Within PBEsol ΔSCF on r2SCAN+rVV10 geometries, a C atom (in C2H3O2; bonded to 3 H and C) of reacted acetic acid (split into C2H3O2 (on Mg) and H (on O)) on bare MgO(100) (coverage 0.71 per nm²) (remark: other products may be lower) is found to have a C 1s binding energy (referenced to the vacuum level of the adsorbate-free surface, calibrated to one measured line) of 289.84 eV.

B2 AlNi (Pm-3m, no. 221) was studied in RPBE + Boltzmann transport with electron-phonon scattering (remark: the same calculation in r2SCAN missed its lab check), where its phonon contribution to the electrical resistivity at 295 K equals 5.99 micro-ohm cm and its λ_mfp at 295 K, from ρλ/ρe-ph equals 12.5 nm.

the reaction CH2NCH* → CH2NC* + H* on Ni-terminated δ-Ni2Si(100) (axes b < a < c) was studied in harmonic transition-state theory on r2SCAN+rVV10//rev-vdW-DF2 (remark: the same calculation in rev-vdW-DF2 missed its lab check on barriers), where its log10 of the forward rate constant in s⁻¹ at 200 °C equals 4.3, its log10 of the forward rate constant in s⁻¹ at 300 °C equals 5.7, its log10 of the forward rate constant in s⁻¹ at 400 °C equals 6.7 and its log10 of the backward rate constant in site⁻¹ s⁻¹ at 300 °C and unit coverages equals 4.9.

Ba-doped m-ZrO2 (P21/c), 3.12 cat% Ba, with 1.56% compensating O vacancies (lattice-matched to the polar phase's (001) plane under +1% biaxial strain, own minimum-energy orientation, cation disorder from a single Zr31BaO63 SQS) was studied in r2SCAN+rVV10, where its ⟨Z*⟩ of Ba equals 2.89 e, its ⟨Z*⟩ of Zr equals 5.28 e and its ⟨Z*⟩ of O equals -2.64 e.

Within HSE06, an oxygen divacancy (V_O–V_O) in HfO2 (Pca2_1, no. 29) (charge -1, spin 1/2, on the O site with 4 Hf at a mean 2.18 Å and the O site with 4 Hf at a mean 2.18 Å, about C1 symmetry, nucleus: Hf with 6 O at 2.03 to 2.20 Å, 3.32 Å from the atom with the most spin) (remark: hardly checked against measurements for such a metal; this charge is never the stable one; the electron may be partly the host's own; the orbital term is left out, and may be large; the isotropic part lacks core polarization) is found to have a ¹⁷⁷Hf A-tensor eigenvalue of smallest magnitude of 13.7 MHz, an intermediate-magnitude principal value of the ¹⁷⁷Hf hyperfine tensor of 17.6 MHz and a largest-magnitude principal value of the ¹⁷⁷Hf hyperfine tensor of 21.6 MHz.

A surface Si atom (bonded to 4 Ni, and to N of the adsorbate; 0.2 Å above the adsorbate-free surface's top heavy atom) beside intact adsorbed N2O on NiSi(010) (clean surface, Pnma indexing, b = shortest axis) (adsorbate coverage of 0.89 per nm²) was studied in r2SCAN on r2SCAN+rVV10 geometries (remark: the thin slab distorts; the surface is metastable, as it has a lower form; at best metastable, as a reacted form is lower; a bond of the surface opens), where its net Bader charge of the silicon atom in the ground state equals 0.99 e and its Bader charge of Si with the core hole (hole charge included) equals 0.37 e.

BaBi3 (Pm-3m) was studied in PBEsol (remark: without dispersion, so weakly bound layers or chains may lie too far apart; the lattice has imaginary phonons at 295 K in one or more functionals), where its unit-cell edge length a equals 5.062 Å.

H interstitial in amorphous In-Zn-O (In:Zn = 1:3) (28 sampled electron trap sites, EF at the CBM) was studied in r2SCAN (remark: a learned potential made the glass), where its proportion of sites with equilibrium charge state +1 equals 100 %.

Within one-shot HSE06 on r2SCAN+rVV10 orbitals and geometries, an isolated slab with 8 metal-atom layers built from bulk ferroelectric Pca21 Hf0.5Zr0.5O2 in the (011) orientation (polar c axis, layer-by-layer Hf/Zr ordering, OH⁻ and H⁺ adsorbed on the positive and negative faces respectively, each at 1 per 37 Å²) (remark: not checked against measurements) is found to have a surface energy per unit area (mean of both faces, relative to the crystal and free H2O at 0 K) of 1.08 J m⁻², an energy with respect to the bulk monoclinic (P21/c) phase and isolated H2O at 0 K of 382.4 meV per cation and an energy of the parent bulk crystal relative to the bulk monoclinic (P21/c) phase of 66.1 meV per cation.

AlH2Cl adsorbed on the Al/Sc-terminated Al3Sc(111) surface was studied in RPBE//rev-vdW-DF2 (remark: the same calculation in rev-vdW-DF2 missed its lab check on binding energies; some starts fell apart, so it may be short-lived), where its harmonic free energy of adsorption at 10 Pa and 200 °C equals 0.04 eV, its harmonic free energy of adsorption at 10 Pa and 300 °C equals 0.29 eV and its harmonic free energy of adsorption at 10 Pa and 400 °C equals 0.54 eV.

The reaction Al(CH3)3(g) + H* → Al(CH3)2* + CH4(g) (exchange with a surface group; the two bonds swap partners) at a surface C atom on hydrogen-terminated 4H-SiC(000-1) surface (simulation cell of area 0.98 nm²) was studied in transition-state theory on HSE06-D3(BJ)//r2SCAN+rVV10 with a ωB97M-V cluster correction (remark: not checked against measurements), where its log10 of the pseudo-first-order rate constant (s⁻¹) for reaction of a free site with the gas at 1 Torr and 1100 °C equals -4.2, its log10 of the pseudo-first-order rate constant (s⁻¹) for reaction of a free site with the gas at 1 Torr and 1350 °C equals -3.5, its log10 of the pseudo-first-order rate constant (s⁻¹) for reaction of a free site with the gas at 1 Torr and 1600 °C equals -3.0, its decadic logarithm of the unimolecular rate constant (s⁻¹) for reaction of the adsorbed complex at 1100 °C equals 5.2, its decadic logarithm of the unimolecular rate constant (s⁻¹) for reaction of the adsorbed complex at 1350 °C equals 6.0 and its decadic logarithm of the unimolecular rate constant (s⁻¹) for reaction of the adsorbed complex at 1600 °C equals 6.6.

Within HSE06, Co-doped m-HfO2 (P21/c), 3.12 cat% Co, with 1.56% compensating O vacancies (zero external stress, random alloy modelled by one Hf31CoO63 SQS) is found to have an εr^S (static, mean) of 16.7, a lowest principal low-frequency permittivity at constant strain, electronic plus ionic of 14.3, an intermediate principal value of the clamped static dielectric tensor of 17.4 and a largest principal static relative permittivity ε^S of 18.6.

Within PBEsol, a 5-atom Cu cluster on monolayer WSe2 (unreacted with the surface) (remark: the same calculation in r2SCAN+rVV10 missed its lab check; the flat form isn't level) is found to have an energy of the heaped or upright form less the flat-lying form of 0.00 eV.

A free-standing (110) nanofilm (thickness 0.7 nm) of Ta (Im-3m, no. 229) (3-atomic-layer slab, ordered N adsorption on the top side at a coverage of 6.5 × 10¹⁴ atoms/cm², conduction along [1-1-1] at 300 K) was studied in RPBE on rescaled r2SCAN geometries (remark: not checked against measurements), where its ballistic Landauer conductance per width equals 7.95 G₀/nm, its area-specific ballistic conductance G_bal/A equals 0.870 ×10¹⁵ S/m², its ballistic conductance per unit area relative to bulk equals 0.515, its CRTA conductivity divided by the bulk value at identical τ equals 0.288 and its ballistic conductance ratio G/G_clean (same crystallographic direction) equals 0.616.

The etch reaction ZrF4(s) + 2 H2(g) → ZrH2F2(g) + 2 HF(g) of bulk solid phase of ZrF4 (C2/c) was studied in rev-vdW-DF2//r2SCAN+rVV10 (remark: only r2SCAN+rVV10 has a lab check's verdict), where its overall energy of reaction per atom etched equals 6.44 eV.

Within HSE06 ΔSCF on r2SCAN geometries, an O atom (neighbours Ga at 1.85 Å (which has 4 O), Zn at 2.05 Å (5 O), Zn at 2.12 Å (5 O), In at 2.19 Å (5 O); 3.77 Å from the defect) at interstitial H (charge -1; as H on metal; nearest metals Zn at 1.6 Å, In at 1.9 Å, Zn at 2.6 Å, Ga at 3.0 Å and In at 3.3 Å) in amorphous-phase InGaZnO4 (remark: not checked against measurements; a learned potential made the glass; usually not the lowest form at this charge; without the cell's charged background, about 0.2 eV higher per unit of positive charge) is found to have an O 1s core-level binding energy shift relative to the O average in the defect-free film of -0.05 eV.